compound	space group	system	theory	remark	result
CuIrO4	Cmmm	double counting: fixed, bands: r2scan, kelvin: 600	r2SCAN+DMFT at 600 K with a fixed double counting, paramagnetic, with an assumed rate for phonons	with mostly assumed scattering	paramagnet's resistivity at 600 K by DMFT 94 μΩ cm; paramagnet's Seebeck coefficient at 600 K by DMFT -5.5 μV/K
Sr4V3O10	I4/mmm	u: 5.8, double counting: fixed, bands: r2scan, kelvin: 600	r2SCAN+DMFT at 600 K with U = 5.8 eV and a fixed double counting, paramagnetic, with an assumed rate for phonons	with mostly assumed scattering	paramagnet's resistivity at 600 K by DMFT 125 μΩ cm
MnCoAl2	I4/mmm	j: 0.9, double counting: fixed, bands: r2scan, kelvin: 600	r2SCAN+DMFT at 600 K with J = 0.9 eV and a fixed double counting, paramagnetic, with an assumed rate for phonons	-	paramagnet's resistivity at 600 K by DMFT 120 μΩ cm; paramagnet's Seebeck coefficient at 600 K by DMFT -6 μV/K
perovskite strontium ferrate(IV)	-	j: 1.15, double counting: following, bands: r2scan, kelvin: 600	r2SCAN+DMFT at 600 K with J = 1.15 eV, paramagnetic, with an assumed rate for phonons	-	paramagnet's resistivity at 600 K by DMFT 503 μΩ cm; paramagnet's Seebeck coefficient at 600 K by DMFT -2 μV/K
cubic MnTa	Pm-3m, no. 221	-	r2SCAN+DMFT at 600 K with a fixed double counting, paramagnetic, with an assumed rate for phonons	with mostly assumed scattering	paramagnet's resistivity at 600 K by DMFT 32 μΩ cm; paramagnet's Seebeck coefficient at 600 K by DMFT 0.0 μV/K
Co2TiGe	Fm-3m	j: 1.25, double counting: fixed, bands: r2scan, kelvin: 600	r2SCAN+DMFT at 600 K with J = 1.25 eV and a fixed double counting, paramagnetic, with an assumed rate for phonons	-	paramagnet's resistivity at 600 K by DMFT 204 μΩ cm
rhombohedral Ga2Fe5Si	R-3m, no. 166	double counting: fixed, bands: r2scan, kelvin: 600	r2SCAN+DMFT at 600 K with a fixed double counting, paramagnetic, with an assumed rate for phonons	-	paramagnet's resistivity at 600 K by DMFT 217 μΩ cm
pyrochlore Ru2Tl2O7	-	double counting: following, bands: pbesol, kelvin: 600	PBEsol+DMFT at 600 K, paramagnetic, with an assumed rate for phonons	-	paramagnet's resistivity at 600 K by DMFT 284 μΩ cm; paramagnet's Seebeck coefficient at 600 K by DMFT 2.1 μV/K
monoclinic OsMnGe	C2/m, no. 12	-	r2SCAN+DMFT at 600 K with a fixed double counting, paramagnetic, with an assumed rate for phonons	-	paramagnet's resistivity at 600 K by DMFT 130 μΩ cm; paramagnet's Seebeck coefficient at 600 K by DMFT 1 μV/K
orthorhombic Mn3As	Cmcm, no. 63	j: 1.0, double counting: fixed, bands: r2scan, kelvin: 600	r2SCAN+DMFT at 600 K with J = 1 eV and a fixed double counting, paramagnetic, with an assumed rate for phonons	-	paramagnet's resistivity at 600 K by DMFT 275 μΩ cm; paramagnet's Seebeck coefficient at 600 K by DMFT -12.9 μV/K
Y2Fe3Al	R-3m	j: 1.3, double counting: fixed, bands: r2scan, kelvin: 600	r2SCAN+DMFT at 600 K with J = 1.3 eV and a fixed double counting, paramagnetic, with an assumed rate for phonons	-	paramagnet's resistivity at 600 K by DMFT 133 μΩ cm; paramagnet's Seebeck coefficient at 600 K by DMFT 5 μV/K
Mn4FeGe	Cmmm	-	r2SCAN+DMFT at 600 K with a fixed double counting, paramagnetic, with an assumed rate for phonons	-	paramagnet's resistivity at 600 K by DMFT 152 μΩ cm; paramagnet's Seebeck coefficient at 600 K by DMFT -8 μV/K
α-Ga5Fe6	-	-	r2SCAN+DMFT at 600 K with a fixed double counting, paramagnetic, with an assumed rate for phonons	-	paramagnet's resistivity at 600 K by DMFT 172 μΩ cm; paramagnet's Seebeck coefficient at 600 K by DMFT -5 μV/K
tetragonal CoCaN	P42/mmc, no. 131	double counting: following, bands: r2scan, kelvin: 600	r2SCAN+DMFT at 600 K, paramagnetic, with an assumed rate for phonons	-	paramagnet's resistivity at 600 K by DMFT 141 μΩ cm; paramagnet's Seebeck coefficient at 600 K by DMFT 6 μV/K
tetragonal CuMn	P4/mmm, no. 123	-	r2SCAN+DMFT at 600 K with a fixed double counting, paramagnetic, with an assumed rate for phonons	-	paramagnet's resistivity at 600 K by DMFT 132 μΩ cm; paramagnet's Seebeck coefficient at 600 K by DMFT 17 μV/K
tetragonal Co3Fe2Mn	P4/mmm, no. 123	j: 0.6, double counting: fixed, bands: r2scan, kelvin: 600	r2SCAN+DMFT at 600 K with J = 0.6 eV and a fixed double counting, paramagnetic, with an assumed rate for phonons	-	paramagnet's resistivity at 600 K by DMFT 61 μΩ cm; paramagnet's Seebeck coefficient at 600 K by DMFT -6.4 μV/K
monoclinic Ru8Zn2Bi6O27	C2, no. 5	double counting: fixed, bands: r2scan, kelvin: 600	r2SCAN+DMFT at 600 K with a fixed double counting, paramagnetic, with an assumed rate for phonons	-	paramagnet's resistivity at 600 K by DMFT 274 μΩ cm
rhombohedral Fe3MnZr2	R-3m, no. 166	j: 1.1, double counting: fixed, bands: r2scan, kelvin: 600	r2SCAN+DMFT at 600 K with J = 1.1 eV and a fixed double counting, paramagnetic, with an assumed rate for phonons	-	paramagnet's resistivity at 600 K by DMFT 130 μΩ cm; paramagnet's Seebeck coefficient at 600 K by DMFT -4 μV/K
Nd2CoN3	Immm	double counting: fixed, bands: r2scan, kelvin: 600	r2SCAN+DMFT at 600 K with no U on the anions and a fixed double counting, paramagnetic, with an assumed rate for phonons	with mostly assumed scattering	paramagnet's resistivity at 600 K by DMFT 120 μΩ cm
hexagonal Mn3Ti2Ge	P63/mmc, no. 194	j: 1.25, double counting: fixed, bands: r2scan, kelvin: 600	r2SCAN+DMFT at 600 K with J = 1.25 eV and a fixed double counting, paramagnetic, with an assumed rate for phonons	-	paramagnet's resistivity at 600 K by DMFT 173 μΩ cm; paramagnet's Seebeck coefficient at 600 K by DMFT 2 μV/K
cubic Fe13Si3	Pm-3m, no. 221	-	r2SCAN+DMFT at 600 K with a fixed double counting, paramagnetic, with an assumed rate for phonons	-	paramagnet's resistivity at 600 K by DMFT 152 μΩ cm; paramagnet's Seebeck coefficient at 600 K by DMFT -16 μV/K
tetragonal Al4Fe3Mn	P4/mmm, no. 123	-	r2SCAN+DMFT at 600 K with a fixed double counting, paramagnetic, with an assumed rate for phonons	-	paramagnet's resistivity at 600 K by DMFT 102 μΩ cm; paramagnet's Seebeck coefficient at 600 K by DMFT -3 μV/K
orthorhombic Mn2Cu3Ba4O4S4	Ibam, no. 72	double counting: following, bands: r2scan, kelvin: 600	r2SCAN+DMFT at 600 K, paramagnetic, with an assumed rate for phonons	-	paramagnet's resistivity at 600 K by DMFT 2060 μΩ cm; paramagnet's Seebeck coefficient at 600 K by DMFT -1.5 μV/K
tetragonal GaCo4Mn3	I4/mmm, no. 139	j: 0.57, double counting: fixed, bands: r2scan, kelvin: 600	r2SCAN+DMFT at 600 K with J = 0.57 eV and a fixed double counting, paramagnetic, with an assumed rate for phonons	-	paramagnet's resistivity at 600 K by DMFT 119 μΩ cm; paramagnet's Seebeck coefficient at 600 K by DMFT -9 μV/K
cubic Ir3Fe	Pm-3m, no. 221	j: 1.2, double counting: fixed, bands: r2scan, kelvin: 600	r2SCAN+DMFT at 600 K with J = 1.2 eV and a fixed double counting, paramagnetic, with an assumed rate for phonons	-	paramagnet's resistivity at 600 K by DMFT 30 μΩ cm; paramagnet's Seebeck coefficient at 600 K by DMFT 0.0 μV/K
Mn2Co3Al	Cmmm	j: 0.9, double counting: fixed, bands: r2scan, kelvin: 600	r2SCAN+DMFT at 600 K with J = 0.9 eV and a fixed double counting, paramagnetic, with an assumed rate for phonons	-	paramagnet's resistivity at 600 K by DMFT 158 μΩ cm; paramagnet's Seebeck coefficient at 600 K by DMFT 15.3 μV/K
tetragonal Pt4Fe5	I4/mmm, no. 139	j: 0.95, double counting: fixed, bands: r2scan, kelvin: 600	r2SCAN+DMFT at 600 K with J = 0.95 eV and a fixed double counting, paramagnetic, with an assumed rate for phonons	-	paramagnet's resistivity at 600 K by DMFT 89 μΩ cm; paramagnet's Seebeck coefficient at 600 K by DMFT -5 μV/K
bismuth ruthenate pyrochlore	-	double counting: fixed, bands: r2scan, kelvin: 600	r2SCAN+DMFT at 600 K with a fixed double counting, paramagnetic, with an assumed rate for phonons	-	paramagnet's resistivity at 600 K by DMFT 172 μΩ cm
tetragonal AlCo4Mn3	I4/mmm, no. 139	j: 0.2, double counting: fixed, bands: r2scan, kelvin: 600	r2SCAN+DMFT at 600 K with J = 0.2 eV and a fixed double counting, paramagnetic, with an assumed rate for phonons	with mostly assumed scattering	paramagnet's resistivity at 600 K by DMFT 57 μΩ cm
tetragonal Co4Mn3Si	I4/mmm, no. 139	j: 0.88, double counting: fixed, bands: r2scan, kelvin: 600	r2SCAN+DMFT at 600 K with J = 0.88 eV and a fixed double counting, paramagnetic, with an assumed rate for phonons	-	paramagnet's resistivity at 600 K by DMFT 173 μΩ cm; paramagnet's Seebeck coefficient at 600 K by DMFT 14 μV/K
Mn2Ga5	P4/mbm	-	r2SCAN+DMFT at 600 K with a fixed double counting, paramagnetic, with an assumed rate for phonons	-	paramagnet's resistivity at 600 K by DMFT 159 μΩ cm; paramagnet's Seebeck coefficient at 600 K by DMFT -3 μV/K
hexagonal NiMnSi	-	double counting: fixed, bands: r2scan, kelvin: 600	r2SCAN+DMFT at 600 K with a fixed double counting, paramagnetic, with an assumed rate for phonons	-	paramagnet's resistivity at 600 K by DMFT 203 μΩ cm; paramagnet's Seebeck coefficient at 600 K by DMFT -11 μV/K